Formula; Symmetry; Case; Functional; Remark; Result
an N dangling bond (backed by three Ga) with added H near the interface of SiO2 on the polar faces of GaN; -; 1.1 Å into the GaN from interface 2, the N face, (000-1), of GaN against SiO2; HSE06; "one site in one model; a lower structure may be missing; not checked against measurements"; "dissociation energy for release of a free H atom, defect charge q = 0 in both initial and final states 5.00 eV; energy released on binding a free H atom when EF lies at the top of the GaN valence band 5.00 eV; Eb vs. free H atom (EF = Ev + Eg/2 in GaN, > 0 if bound) 5.00 eV; energy released on binding a free H atom with the Fermi level at the bottom of the GaN conduction band 3.40 eV"
originally adsorbate-free Si(100) with buckled dimer rows in p(2×2) order, with 6.8 Br nm⁻² added by adsorption; -; reaction HBr(g) → Br(surface) + 1/2 H2(g), surface unit cell of 1.18 nm²; HSE06//r²SCAN+rVV10; r2SCAN+rVV10 missed its lab check on metals; mean differential reaction energy over the range from zero to this coverage -1.71 eV
solid ZnO; P63mc; etch reaction ZnO(s) + 2 HCl(g) + TMEDA(g) → ZnCl2(TMEDA)(g) + H2O(g) (TMEDA = tetramethylethylenediamine); ωB97M-V//r²SCAN+rVV10; only r2SCAN+rVV10 has a lab check's verdict; ΔE_rxn per atom removed (overall reaction) -1.91 eV
δ-ZnCl2 cut to expose its (100) plane; -; reaction Zn(PMe3)* + PMe3(g) → Zn(PMe3)2* at a top Zn atom (originally bonded to 4 Cl), surface unit cell of 1.82 nm²; rev-vdW-DF2//r²SCAN+rVV10; "not checked against measurements; a state may be metastable"; reaction energy of ligand uptake -0.66 eV
gas-phase dissociation Ag(Me-amd) → Ag + Me-amd; -; Me-amd: N,N'-dimethylacetamidinato; PBE0-D3(BJ)//ωB97X-D3(BJ); not checked against measurements; bond cleavage energy at 0 K 1.74 eV
gaseous NiCpF; -; name: (cyclopentadienyl)fluoronickel; ωB97M-V//ωB97X-D3(BJ); not checked against measurements; "vertical EA 0.98 eV; VDE (anion) 1.86 eV"
amorphous SiO2 with 4.1 OH/nm²; -; "(cyclopentadienyl)tris(dimethylamido)hafnium adsorbed on a full inhibitor layer of butylphosphonic acid (bound by BuPO3H2 + OH* → PC4H10O3* + H2O; 3.4 per nm²), 1.45 nm² surface unit cell"; transition-state theory on optB88-vdW//r²SCAN+rVV10; "not checked against measurements; one patch of a glass that a learned potential made; the slab has a lower form; with estimated vibrations"; "log10 of the first-order rate constant for molecular desorption in s⁻¹ at 150 °C 8.2; log10 of the first-order rate constant for molecular desorption in s⁻¹ at 250 °C 10.3; log10 of the first-order rate constant for molecular desorption in s⁻¹ at 350 °C 11.7"
the aqueous equilibrium [Hf(OH)4(H2O)2] + C6H8O7 ⇌ [Hf(C6H5O7)(OH)(H2O)3] + 2 H2O; -; ligand, in any protonation state: citrate; r²SCAN-D4/SMD//B3LYP-D4 with 12 explicit outer waters; not checked against measurements, and ωB97M-V/SMD's mean absolute error on binding constants is 1.8 log units; log10 equilibrium constant (25 °C) 14.2
gaseous SiH3(iPr-amd); -; name: (N,N'-diisopropylacetamidinato)silane; r²SCAN-D4//ωB97X-D3(BJ); "not checked against measurements; the ion is at best metastable; a dipole-bound anion wouldn't show in this basis"; adiabatic electron affinity Eea -0.53 eV
clean Ge-terminated Si(001)-(2×1); -; reaction Al (adatom) + Ge (top layer) → Al (top layer) + Ge (adatom) (an adatom's exchange into the top layer), surface cell area 2.36 nm²; transition-state theory on r²SCAN+rVV10; not checked against measurements; "log k (base 10, s⁻¹), 400 °C 8.1; log k (base 10, s⁻¹), 600 °C 9.2; log k (base 10, s⁻¹), 800 °C 9.9; log k (base 10, s⁻¹), 1000 °C 10.4"
interstitial-type H defect near the boundary of non-crystalline HfO2 on non-crystalline Al2O3; -; host a-Al2O3, depth from interface 2: 1.9 Å, bonded neighbors: 1 O at q = +1, 2 Hf at q = -1; r2SCAN; "one site in one model; its depth differs with its charge; the same calculation in HSE06 missed its lab check"; (+1/-1) charge transition level above the VBM of amorphous HfO2 2.63 eV
wurtzite GaN with 25% La on the cation sublattice; -; zero stress, single Ga36La12N48 SQS, homogeneous polarization switching via the nonpolar h-BN-like phase; PBEsol; not checked against measurements; "switching barrier Eb 346.5 meV per formula unit; energy of the switched state referenced to the as-built state, dopants staying on the same sites 13.8 meV per formula unit; c-axis spontaneous polarization, half the polarization change on switching 113.2 μC/cm²"